| crystal | space group | system | theory | remark | result |
|---|---|---|---|---|---|
| Pn-3m Ag2O(100)/P4/nmm SrHBr(001) junction | - | - | r2SCAN+rVV10 | - | interface separation energy 0.39 J m-2 |
| orthorhombic Sr3PbTe4 | Pmmm | - | r2SCAN shifted to the HSE06 gap+SOC | - | direct-transition absorption coefficient α(589 nm) 20 per μm |
| trigonal NaTlIrF6 | P-31c | - | r2SCAN | - | electric field gradient Vzz at Ir 45.2 ×10²¹ V/m²; quadrupole asymmetry parameter for iridium 0.00; magnitude of e²qQ/h at the Ir site 891 MHz; max. NQR freq. (Ir) 446 MHz; quadrupole asymmetry parameter for fluorine 0.24 |
| monoclinic Bi3AsSe3 | P2_1/m | - | r2SCAN+SOC | The undoped crystal's own electrons and holes change the coefficient by 10 μV/K or more up to 10¹⁹ per cm³ at 300 K, up to 10²⁰ at 600 K and up to 10²⁰ at 900 K, and the second set's often at heavier doping and lower temperature too. Those values, of which some even have their sign reversed, hang on the gap, and on giving electrons and holes the same relaxation time. r2SCAN usually makes a gap too narrow. HSE06 gives these bands a gap of 0.04 eV | Seebeck coefficient S of the undoped material in its most conductive direction at 600 K -6 μV/K; Seebeck coefficient S of the undoped material in its most conductive direction at 900 K -46 μV/K |
| monoclinic BaPd(PO4)2 | C2/m | - | r2SCAN | - | rms atomic displacement of barium per Cartesian direction at 0 K 0.041 Å; rms atomic displacement of palladium per Cartesian direction at 0 K 0.030 Å; rms atomic displacement of phosphorus per Cartesian direction at 0 K 0.039 Å; rms atomic displacement of oxygen per Cartesian direction at 0 K 0.058 Å |
| tetragonal CaHg4F12 | I4/mmm | - | r2SCAN | - | electric field gradient Vzz at Hg -9.03 ×10²¹ V/m²; quadrupole asymmetry parameter for mercury 0.21 |
| tetragonal Cs2AuBr5 | I4mm | 197Au Mössbauer spectrum | r2SCAN+rVV10 | - | gold quadrupole splitting Δ -0.57 mm/s; electric field gradient Vzz at Au -5.37 ×10²¹ V/m²; quadrupole asymmetry parameter for gold 0.00 |
| MnIrZn2 | I4/mmm | - | r2SCAN | - | magnitude of e²qQ/h at the Ir site 52.3 MHz; max. NQR freq. (Ir) 26.1 MHz |
| ullmannite-type IrSbSe | P2_13 | - | r2SCAN | - | Kurtz–Perry effective second-harmonic generation coefficient dKP 1.88 pm/V; max. d_SHG (all polarizations parallel) 2.57 pm/V; nonlinear optical Miller delta δM 0.001 pm/V |
| orthorhombic BeGeAsP | I2_12_12_1 | - | HSE06+SOC | - | Seebeck coefficient S of the undoped material at 600 K 75 μV/K |
| cubic Ag3ZrF8 | Pm-3m | - | r2SCAN | elastically unstable | 11 component of the elastic stiffness tensor in Voigt notation 133 GPa; 12 component of the elastic stiffness tensor in Voigt notation 71.3 GPa; 44 component of the elastic stiffness tensor in Voigt notation -4.0 GPa |
| triclinic CoOs(NH3)6(SCN)6 | P-1 | - | r2SCAN+rVV10 | - | electric field gradient Vzz at Os -21.1 ×10²¹ V/m²; quadrupole asymmetry parameter for osmium 0.64 |